Simulation summary

compound, symmetry, system, functional, remark, result
Ba4TiRuO8, #65, -1% uniaxial strain along [010], DFT-LDA, -, density of states within about 0.4 eV of the Fermi energy 0.267 states/eV per atom; spin polarisation of the electronic states near the Fermi level -83.53 %; max. atomic spin moment m_s 1.252 μ_B
PdInF6, P2/c, -, OFR2, -, density of states within about 0.4 eV of the Fermi energy 0.368 states/eV per atom
AsO2, #229, -, r2SCAN+D3(BJ), -, density of states within about 0.4 eV of the Fermi energy 0.434 states/eV per atom
Cr4TlGa, #129, -, r²SCAN, "doubtful: the cells may be in different spin or electronic states, so their differences needn't come from the stated change", density of states within about 0.4 eV of the Fermi energy 0.536 states/eV per atom
Ca2CrP3, #2, -3% biaxial strain in the (001) plane, r2SCAN+rVV10, -, density of states within about 0.4 eV of the Fermi energy 0.409 states/eV per atom; energy difference ΔE with respect to the unstrained lattice 10.15 meV per atom; avg. in-plane stress (+ = tension) -2.768 GPa
Ru4CoIr7, #5, -2.4% uniaxial strain along [010], r2SCAN+rVV10+SOC, -, density of states within about 0.4 eV of the Fermi energy 0.937 states/eV per atom
NbTe2, #187, -3% uniaxial strain along [1-100], r2SCAN+D3(BJ)-ATM, -, density of states within about 0.4 eV of the Fermi energy 0.745 states/eV per atom
PtSbS, #198, at 4 GPa, DFT-LDA, -, density of states within about 0.4 eV of the Fermi energy 0.414 states/eV per atom
Fe5Sn2Si, Cmmm, +3% uniaxial strain along [010], HSE, "not the ground state; doubtful: the cells may be in different spin or electronic states, so their differences needn't come from the stated change", density of states within about 0.4 eV of the Fermi energy 0.339 states/eV per atom; spin polarisation of the electronic states near the Fermi level -39.44 %; max. atomic spin moment m_s 3.064 μ_B
Mo2CoPtAl8, #146, "-4.5% biaxial strain in the (10-10) plane, other dimensions held", r²SCAN, -, density of states within about 0.4 eV of the Fermi energy 0.300 states/eV per atom; avg. in-plane stress (+ = tension) -21.01 GPa
Ti4Pt2In5, P2/m, on the lattice of Hf4Pt2In5, GGA-PBEsol, -, density of states within about 0.4 eV of the Fermi energy 0.828 states/eV per atom
TiV3Co4Ge4, #6, -, AM05, -, density of states within about 0.4 eV of the Fermi energy 0.880 states/eV per atom